Computed values

compound	symmetry	case	functional	remark	result
Na3VO4	I-42m	-	r2SCAN meta-GGA	doubtful	hole effective mass mh* harmonically averaged over directions 6.963 m₀
Ga5InN6	P31m, no. 157	biaxially strained by -2% in the (10-10) plane	DFT (PBEsol)	-	hole effective mass mh* harmonically averaged over directions 0.398 m₀; strain-induced change in total energy 10.68 meV per atom; average in-plane stress (tensile positive) -7.028 GPa
SnSi3O8	P2/m	-	DFT (PBE)	-	hole effective mass mh* harmonically averaged over directions 1.353 m₀
AlScO3	C2/m, no. 12	-	DFT-LDA	doubtful	hole effective mass mh* harmonically averaged over directions 2.239 m₀
Sc4InAl3N8	C2/m	-0.5% uniaxial strain along [100]	DFT (PBE)	-	hole effective mass mh* harmonically averaged over directions 0.466 m₀; strain-induced change in total energy 0.210 meV per atom; uniaxial stress (tension positive) -1.291 GPa
AlGaO3	R-3c, no. 167	fixed InAlO3 cell	DFT (PBE)	-	hole effective mass mh* harmonically averaged over directions 0.632 m₀
HfY2GeO7	Cm, no. 8	-	r2SCAN meta-GGA	doubtful	hole effective mass mh* harmonically averaged over directions 3.894 m₀
ordered Sn0.5Si0.5O2	I41md, no. 109	biaxially strained by +2.4% in the (001) plane	r2SCAN+rVV10	-	hole effective mass mh* harmonically averaged over directions 1.521 m₀
ordered PbS0.5Se0.25Te0.25	Pmm2, no. 25	-	rev-vdW-DF2	doubtful: the gap is so narrow that the bands may be inverted	hole effective mass mh* harmonically averaged over directions 0.360 m₀
beta-TiLi2O3	C2/c, no. 15	-	DFT (PBEsol)	doubtful	hole effective mass mh* harmonically averaged over directions 1.562 m₀
Zn3K2P2Br2	Ima2, no. 46	sheared by +3% between the [001] and [100] axes	RPBE	-	hole effective mass mh* harmonically averaged over directions 1.184 m₀
PbMgSSe	R3m, no. 160	biaxially strained by -1.6% in the (11-20) plane	DFT (PBE)	-	hole effective mass mh* harmonically averaged over directions 0.289 m₀; strain-induced change in total energy 4.048 meV per atom; average in-plane stress (tensile positive) -1.704 GPa
ReMnS4	P-1, no. 2	-	PBE+D3(BJ)	doubtful	hole effective mass mh* harmonically averaged over directions 1.330 m₀
Sn2PbCaO6	Amm2, no. 38	-	LAK	doubtful	hole effective mass mh* harmonically averaged over directions 1.711 m₀
ordered Ge0.25Si0.75	Pmn21, no. 31	-	DFT (PBE)	-	hole effective mass mh* harmonically averaged over directions 0.229 m₀
cubic K2SnCl6	Fm-3m	-	optB88-vdW	doubtful	hole effective mass mh* harmonically averaged over directions 1.525 m₀
Al3B5N8	Pmm2	at 1 GPa	vdW-DF-cx	doubtful	hole effective mass mh* harmonically averaged over directions 1.255 m₀
NbHf2IrO8	Cmm2, no. 35	+1.2% uniaxial deformation along [100]	DFT-LDA	-	hole effective mass mh* harmonically averaged over directions 1.394 m₀; strain-induced change in total energy 2.119 meV per atom; uniaxial stress (tension positive) 5.186 GPa
ordered ZnS0.5Te0.5	P3m1, no. 156	sheared by +2.25% between the [1-100] and [11-20] axes	DFT-LDA	-	hole effective mass mh* harmonically averaged over directions 0.220 m₀; strain-induced change in total energy 0.940 meV per atom; shear stress component 0.574 GPa
Zn2CdSeTe2	Cm, no. 8	biaxially strained by +2.4% in the (010) plane	r2SCAN meta-GGA	-	hole effective mass mh* harmonically averaged over directions 0.231 m₀; strain-induced change in total energy 9.495 meV per atom; average in-plane stress (tensile positive) 2.186 GPa
ordered MnS0.5Te0.5	Pm, no. 6	-	DFT (PBEsol)	doubtful: the gap is so narrow that the bands may be inverted	hole effective mass mh* harmonically averaged over directions 0.695 m₀
SnGeSi2O8	P3	+2.4% biaxial strain in the (0001) plane	r2SCAN meta-GGA	-	hole effective mass mh* harmonically averaged over directions 2.588 m₀; strain-induced change in total energy 2.911 meV per atom; average in-plane stress (tensile positive) 1.311 GPa
ordered Mg0.5Cd0.5SnO3	R3, no. 146	+4.5% uniaxial deformation along [0001]	DFT (PBEsol)	-	hole effective mass mh* harmonically averaged over directions 2.096 m₀; strain-induced change in total energy 11.08 meV per atom; uniaxial stress (tension positive) 6.785 GPa
TiMg2SiO6	R3, no. 146	-	DFT (PBEsol)	-	hole effective mass mh* harmonically averaged over directions 1.610 m₀
ordered Sn0.75Ge0.25S	Cm, no. 8	-	r2SCAN meta-GGA	-	hole effective mass mh* harmonically averaged over directions 0.450 m₀
K2ClBr	C2/m	+4.5% shear strain between [100] and [010]	optB88-vdW	-	hole effective mass mh* harmonically averaged over directions 1.579 m₀; strain-induced change in total energy 3.964 meV per atom; shear stress component 0.857 GPa
CdSnSe2	-	two-dimensional crystal	DFT (PBE)	-	hole effective mass mh* harmonically averaged over directions 0.674 m₀
SnTiPb2O6	I4/m, no. 87	+1% equibiaxial strain in (110), other strain components zero	DFT-LDA	doubtful	hole effective mass mh* harmonically averaged over directions 0.592 m₀
WMoSe4	-	sheet, +2.25% uniaxial strain along a shortest lattice vector, other dimensions held	DFT (PBEsol)	-	hole effective mass mh* harmonically averaged over directions 0.512 m₀; strain-induced change in total energy 5.545 meV per atom; uniaxial stress (tension positive) 2.512 N/m
ZrS2	P21/c	+1.6% biaxial strain in the (010) plane	GFN1-xTB (tight binding)	-	hole effective mass mh* harmonically averaged over directions 0.946 m₀; strain-induced change in total energy 2.755 meV per atom; average in-plane stress (tensile positive) 1.329 GPa
MgS	P63mc, no. 186	-2.25% equibiaxial strain in (11-20), other strain components zero	DFT (PBEsol)	-	hole effective mass mh* harmonically averaged over directions 0.685 m₀; strain-induced change in total energy 9.309 meV per atom; average in-plane stress (tensile positive) -3.049 GPa
La2ZnSnO6	R-3	-	DFT-LDA	doubtful	hole effective mass mh* harmonically averaged over directions 1.330 m₀